First-principles data

the reaction SiClI* → SiCl* + I* on Si-terminated TaSi2(10-12) / optB88-vdW//rev-vdW-DF2 (remark: not checked against measurements; the surface itself rearranges) / ΔE of reaction with adsorbates at infinite separation -0.91 eV
reaction Si(CH3)3(OC(CF3)(CHC(CF3)(O)))* → hfac* + Si(CH3)3* on Cu(111), hfac: hexafluoroacetylacetonate / rev-vdW-DF2 (remark: not checked against measurements) / ΔE of reaction with adsorbates at infinite separation 0.46 eV
the reaction Al(CH2CHCH2)Cl2* → AlCl2* + CH2CHCH2* on Al/Rh-terminated RhAl(110) / optB88-vdW//rev-vdW-DF2 (remark: this method puts whole depositions too far uphill) / ΔE of reaction with adsorbates at infinite separation -0.31 eV
clean (110) facet of Mo, reaction C4H11OSi* + H2 → SiMe3(OMe) + H* at a full inhibitor layer of methoxytrimethylsilane (bound by SiMe3(OMe) → SiC4H11O* + ½ H2; 2.6 per nm²), 1.54 nm² cell / RPBE//r²SCAN+rVV10 (remark: r2SCAN+rVV10 missed its lab check on layers' densities and losses) / ΔE<sub>rxn</sub> (separated reactants → adsorbed products) -0.22 eV / reaction energy from the separated reactants to the separated products -1.17 eV / desorption energy E<sub>des</sub> of the gas-phase product -0.95 eV
Si(100)-(2×1):H with one H per dimer atom, reaction Si-H* + BuSH → Si-SBu* + H2 (BuSH = butanethiol), 1.18 nm² cell / r²SCAN+rVV10 (remark: not checked against measurements) / ΔE<sub>rxn</sub> (separated reactants → adsorbed products) -0.74 eV / reaction energy from the separated reactants to the separated products -0.75 eV
dissociation of adsorbed HN(CH<sub>3</sub>)<sub>2</sub> into adsorbed N(CH<sub>3</sub>)<sub>2</sub> and H on the Al/Sc-terminated Al<sub>3</sub>Sc(111) surface / RPBE//rev-vdW-DF2 (remark: not checked against measurements) / ΔE of reaction with adsorbates at infinite separation 0.19 eV
amorphous SiO<sub>2</sub> film surface with an areal OH density of 4.1/nm², reaction O-[C6H15Si]* + HfCp(NMe2)3 → O-Hf(C5H5)(NMe2)2* + [C6H15Si]NMe2 (HfCp(NMe2)3 = (cyclopentadienyl)tris(dimethylamido)hafnium) at a full inhibitor layer of butyl(dimethylamino)dimethylsilane (bound by SiMe2(nBu)(NMe2) + H* → SiC6H15* + C2H7N; 2.1 per nm²), less one molecule per cell,, 1.45 nm² cell / optB88-vdW//r²SCAN+rVV10 (remark: not checked against measurements; one patch of a glass that a learned potential made; the slab has a lower form) / ΔE<sub>rxn</sub> (separated reactants → adsorbed products) -0.31 eV
hydrogen-passivated Si<sub>0.5</sub>Ge<sub>0.5</sub>(100)-2×1 surface with a single H bonded to every dimer atom, etch step (*Ge)2(*SiH)GeH + O(g) → (*Ge)2(*SiH)Ge• + OH(g) (O• taking H), 1.22 nm² cell / rev-vdW-DF2//r²SCAN+rVV10 (remark: not checked against measurements; a structure isn't fully relaxed; one random arrangement of the alloy; other bonds change too) / relative energy of the adsorbed product state (separated reactants = 0) -4.11 eV / desorption energy E<sub>des</sub> of the volatile product 2.50 eV